hexagonal Al5C3N [P63/mmc, no. 194], (10-12) surface plane, half a layer of Al termination above Al, half a layer of N, C, half a layer of Al and Al | r²SCAN | WF 3.76 eV
rhombohedral CuGeAsS [R3m, no. 160], (10-11) surface plane, Cu termination above S | r²SCAN | WF 5.40 eV